DFT results

| crystal | space group | functional | n-type DOS effective mass [m_e] | NC (300 K) [cm^-3] | E(next same-spin CB) − E(lowest CB) [eV] | E_CBM(opposite spin) − E_CBM [eV] | hole eff. mass [m_e] | hole density-of-states effective mass [m_e] |
|---|---|---|---|---|---|---|---|---|
| KMgNiIO6 | P312 | r²SCAN | 0.48 | 8.3e+18 | 0.95 | 0.09 | 8.7 | 9.9 |